DFT results

When GaScN$_2$ (P3m1) is calculated with PBE (remark: doubtful), the hole mass (harmonic mean over directions) is 2.518 m_e.

We ran PBEsol on WHfO$_4$ (Pc) and found that its shortest distance from Hf to its first shell of neighbours is 2.038 Å and its longest distance from Hf to its first shell of neighbours is 2.168 Å.